We ran HSE06+SOC on electrons as charge carriers in YMoN3 [C2/c, No. 15] and found that its thermoelectric power (TEP) at 600 K with doping of 1e+18 per cubic centimetre is -744 uV/K, its thermoelectric power (TEP) at 600 K with doping of 1e+19 per cubic centimetre is -546 uV/K, its thermoelectric power (TEP) at 600 K with doping of 1e+20 per cubic centimetre is -350 uV/K and its thermoelectric power (TEP) at 600 K with doping of 1e+21 per cubic centimetre is -166 uV/K.

When electrons in Rb3IO5 [Cmcm] is calculated with r²SCAN+SOC, the thermoelectric power (TEP) at 600 K with doping of 1e+18 per cubic centimetre is -520 uV/K, the thermoelectric power (TEP) at 600 K with doping of 1e+19 per cubic centimetre is -323 uV/K, the thermoelectric power (TEP) at 600 K with doping of 1e+20 per cubic centimetre is -145 uV/K and the thermoelectric power (TEP) at 600 K with doping of 1e+21 per cubic centimetre is -35 uV/K.